First-principles data

- aqueous cleavage of the Si-Si bond of SiH2(OH)-SiH2PH2 (a cluster model of phosphorus-doped silicon) by HF, 3 added explicit waters, c(etchant) = 1 mol/L, along the associative path: LC-ωPBE-D3(BJ)/SMD//B3LYP-D4 (remark: this method missed its lab check) complexation free energy at 25 °C (reactant complex minus separated reactants) 22.8 kJ/mol, ΔG at 25 °C from the separated reactants to the first transition state (Si–F bond formation with hydrogen transfer) 63.7 kJ/mol, ΔG(separated reactants → intermediate adduct) at 25 °C 55.7 kJ/mol, G$_{rel}$ of TS2 (Si–Si scission + 2 H transfers, 25 °C, zero at isolated reactants) 101.7 kJ/mol, ΔG$_{PC}$ relative to isolated reactants (T = 25 °C) -81.9 kJ/mol
- aqueous cleavage of the B-O bond of B(OH)2-OPO(OH)2 (a cluster model of borophosphosilicate glass) by acid hydrolysis with H3O⁺, 3 added explicit waters, c(etchant) = 1 mol/L, along the associative path: ωB97M-V/SMD//B3LYP-D4 (remark: this method missed its lab check; probably too high, as the hydronium must stay beside the bond) complexation free energy at 25 °C (reactant complex minus separated reactants) 13.3 kJ/mol, free energy of the B–O bond-forming transition state TS1 relative to the isolated reactants at 25 °C 41.5 kJ/mol, free energy of intermediate 1 (adduct) at 25 °C with respect to the separated reactants 30.8 kJ/mol, relative Gibbs energy of the adduct INT2 (25 °C, separated reactants as zero) 39.3 kJ/mol, Gibbs free energy of TS3 (B-O bond cleavage) relative to the separated reactants at 25 °C 44.6 kJ/mol, ΔG$_{PC}$ relative to isolated reactants (T = 25 °C) 4.4 kJ/mol
- the aqueous cleavage of the Si-N bond of Si(NH2)3-NHSiH3 (a cluster model of silicon nitride) by HF, 3 further explicit waters, etchant at 1 mol/L, associative path: r2SCAN-D4/SMD//B3LYP-D4 (remark: this method missed its lab check) complexation free energy at 25 °C (reactant complex minus separated reactants) -5.9 kJ/mol, free energy of the Si–F bond-forming transition state TS1 relative to the isolated reactants at 25 °C 5.3 kJ/mol, free energy of intermediate 1 (adduct) at 25 °C with respect to the separated reactants -53.5 kJ/mol, relative Gibbs energy of the adduct INT2 (25 °C, separated reactants as zero) -2.6 kJ/mol, free energy of the third activated complex (H transfer) relative to the sum of the individual reactant free energies at 25 °C -1.3 kJ/mol, Gibbs free energy change for forming the third intermediate (adduct) from the isolated reactants at 25 °C -12.4 kJ/mol
- aqueous cleavage of the Si-O bond of Si(C2H5)(OH)2-OSiH3 (a cluster model of a low-k film or a silane's monolayer) by acid hydrolysis with H3O⁺, 3 added explicit waters, c(etchant) = 1 mol/L, along the associative path: LC-ωPBE-D3(BJ)/SMD//B3LYP-D4 (remark: this method missed its lab check; probably too high, as the hydronium must stay beside the bond) complexation free energy at 25 °C (reactant complex minus separated reactants) 34.8 kJ/mol, free energy of activation from the separated reactants to the first transition state at 25 °C (Si–O bond formation with 2 hydrogen transfers) 92.5 kJ/mol, ΔG(separated reactants → intermediate adduct) at 25 °C 90.7 kJ/mol, ΔG$_{TS2}$ (Si-O breaking + H transfer, T = 25 °C, relative to the free reactants) 92.2 kJ/mol, ΔG$_{PC}$ relative to isolated reactants (T = 25 °C) 55.1 kJ/mol
- H$_{3}$O⁺-mediated Si–N bond hydrolysis in Si(NH$_{2}$)$_{3}$–N(CH$_{3}$)SiH$_{3}$ (SiCN cluster model) in aqueous solution, 3 added explicit waters, c(etchant) = 1 mol/L, along the associative path: LC-ωPBE-D3(BJ)/SMD//B3LYP-D4 (remark: this method missed its lab check) complexation free energy at 25 °C (reactant complex minus separated reactants) -28.6 kJ/mol, free energy of the Si–O bond-forming transition state TS1 relative to the isolated reactants at 25 °C -7.4 kJ/mol, free energy of intermediate 1 (adduct) at 25 °C with respect to the separated reactants -25.2 kJ/mol, relative free energy of the second transition structure (H transfer) at 25 °C, with the sum of the isolated reactants set to zero -1.7 kJ/mol, relative Gibbs energy of the adduct INT2 (25 °C, separated reactants as zero) -8.8 kJ/mol, ΔG‡ of TS3 (step with 2 H transfers) with respect to the separated reactants at 25 °C -2.7 kJ/mol
- the aqueous cleavage of the Si-Cl bond of SiH2(SiH3)-Cl (a cluster model of silicon after a halogen's etch) by acid hydrolysis with H3O⁺, 3 further explicit waters, etchant at 1 mol/L, associative path: r2SCAN-D4/SMD//B3LYP-D4 (remark: this method missed its lab check; probably too high, as the hydronium must stay beside the bond) complexation free energy at 25 °C (reactant complex minus separated reactants) 36.9 kJ/mol, ΔG(separated reactants → intermediate adduct) at 25 °C 53.1 kJ/mol, ΔG$_{TS2}$ (Si-Cl breaking + H transfer, T = 25 °C, relative to the free reactants) 59.8 kJ/mol, ΔG$_{PC}$ relative to isolated reactants (T = 25 °C) 47.8 kJ/mol
- aqueous cleavage of the Sn-O bond of Sn(OH)3-OSn(OH)2CH3 (a cluster model of a tin-oxo resist) by HF with H3O⁺, route starting with metal binding of the new group, in 1 M pre-associated etchant with 3 extra explicit solvent waters: LC-ωPBE-D3(BJ)/SMD//B3LYP-D4 (remark: this method missed its lab check; includes the metal's uptake of water; the metal may hold too few waters; forms with a further bridge, which can be much lower, were left out) complexation free energy at 25 °C (reactant complex minus separated reactants) -86.2 kJ/mol, free energy of the Sn–F bond-forming transition state TS1 relative to the isolated reactants at 25 °C -40.4 kJ/mol, Gibbs free energy of the first intermediate (bond intact, new non-water ligand on the metal) relative to the separated reactants at 25 °C -98.4 kJ/mol, ΔG‡ of TS2 (2 H transfers) measured from the separated reactants at 25 °C -83.2 kJ/mol, Gibbs free energy change at 25 °C from the separated reactants to the second intermediate, with the bond intact and a new non-water ligand on the metal center -105.6 kJ/mol, Gibbs free energy of TS3 (Sn-O bond cleavage) relative to the separated reactants at 25 °C -70.7 kJ/mol
- H$_{3}$PO$_{4}$-induced Si–N bond rupture in SiH$_{3}$–NHSiH$_{3}$ (a model compound for polysilazane or hydrogen-rich nitride) in aqueous media, 3 more waters included explicitly, 1 mol dm⁻³ etchant, proceeds directly with no adduct: ωB97M-V/SMD//B3LYP-D4 (remark: this method missed its lab check) complexation free energy at 25 °C (reactant complex minus separated reactants) 32.5 kJ/mol, ΔG$_{TS}$ vs. isolated reactants (Si–O formation + Si–N scission, T = 25 °C) 55.2 kJ/mol, ΔG$_{PC}$ relative to isolated reactants (T = 25 °C) -24.6 kJ/mol
- P–O bond cleavage in PO(OH)$_{2}$-OSi(OH)$_{3}$ (phosphosilicate glass model cluster) via acidic hydrolysis with aqueous H$_{3}$O⁺, 3 added explicit waters, c(etchant) = 1 mol/L, along the associative path: PBE0-D3(BJ)/SMD//B3LYP-D4 (remark: this method missed its lab check; probably too high, as the hydronium must stay beside the bond) complexation free energy at 25 °C (reactant complex minus separated reactants) 3.6 kJ/mol, ΔG(separated reactants → intermediate adduct) at 25 °C 107.0 kJ/mol, Gibbs free energy of TS2 (P–O bond cleavage with 2 H transfers) relative to the separated reactants at 25 °C 117.8 kJ/mol, ΔG$_{PC}$ relative to isolated reactants (T = 25 °C) 9.1 kJ/mol
- aqueous-phase hydrolysis of the Si–O linkage in Si(CH$_{3}$)(OH)$_{2}$-OSiH$_{3}$, a cluster mimicking a low-dielectric-constant organosilicate, with the assistance of H$_{2}$SO$_{4}$, associative mechanism, 3 additional explicit waters, preformed etchant complex at 1 mol/L: PBE0-D3(BJ)/SMD//B3LYP-D4 (remark: this method missed its lab check) complexation free energy at 25 °C (reactant complex minus separated reactants) 14.9 kJ/mol, free energy of the Si–O bond-forming transition state TS1 relative to the isolated reactants at 25 °C 74.4 kJ/mol, free energy of intermediate 1 (adduct) at 25 °C with respect to the separated reactants 68.3 kJ/mol, relative free energy of the second transition structure (H transfer) at 25 °C, with the sum of the isolated reactants set to zero 70.3 kJ/mol, relative Gibbs energy of the adduct INT2 (25 °C, separated reactants as zero) 71.6 kJ/mol, relative Gibbs energy of TS3 (Si-O scission and H transfer, 25 °C, separated reactants = 0) 81.4 kJ/mol
- aqueous-phase scission of the indium–antimony bond in In(OH)$_{2}$(H$_{2}$O)-SbH$_{2}$ (a molecular model for InSb) by HCl, route starting with metal binding of the new group, in 1 M pre-associated etchant with 3 extra explicit solvent waters: r2SCAN-D4/SMD//B3LYP-D4 (remark: this method missed its lab check; includes the metal's uptake of water; the metal may hold too few waters) complexation free energy at 25 °C (reactant complex minus separated reactants) -52.5 kJ/mol, free energy of the In–Cl bond-forming transition state TS1 relative to the isolated reactants at 25 °C -40.3 kJ/mol, Gibbs free energy of the first intermediate (bond intact, new non-water ligand on the metal) relative to the separated reactants at 25 °C -76.2 kJ/mol, ΔG‡ of TS2 (3 H transfers) measured from the separated reactants at 25 °C 49.2 kJ/mol, Gibbs free energy change at 25 °C from the separated reactants to the second intermediate, with the bond intact and a new non-water ligand on the metal center 5.4 kJ/mol, ΔG$_{PC}$ relative to isolated reactants (T = 25 °C) -5.7 kJ/mol
- aqueous reaction in which the HO$_{2}$⁻ anion oxidizes the germanium–silicon bond of the SiGe model cluster Ge(SiH$_{3}$)(OH)$_{2}$-SiH$_{3}$, additional explicit waters: none, etchant: 1 mol/L, oxidation mechanism: stepwise: r2SCAN-D4/SMD//B3LYP-D4 (remark: this method missed its lab check; with so few waters the separated reactants lie too high, so the etchant seems too reactive) complexation free energy at 25 °C (reactant complex minus separated reactants) -18.9 kJ/mol, free energy of the Si–O bond-forming transition state TS1 relative to the isolated reactants at 25 °C -7.5 kJ/mol, free energy of INT1 (bond still intact) relative to isolated reactants at 25 °C -45.5 kJ/mol, Gibbs free energy of the second intermediate (bond cleaved, nothing in its place) relative to the separated reactants at 25 °C -47.4 kJ/mol, Gibbs energy of the third transition state relative to the separated reactants (Ge-O forms and O-O breaks, 25 °C) -32.6 kJ/mol, ΔG$_{PC}$ relative to isolated reactants (T = 25 °C) -483.8 kJ/mol